Calculated properties

At the PBE with spin-orbit coupling, by independent particles and with the shift to HSE06's gap, at 589 nm level, lead magnoniobate (Pb3MgNb2O9) (Cmmm) (gap: HSE06, wavelength: 589, thickness: 500) shows a refractive index n at 589 nm with SOC (below the direct band gap) of 2.78 and a Δn at 589 nm (with SOC, for hν < direct E_g) of 0.081.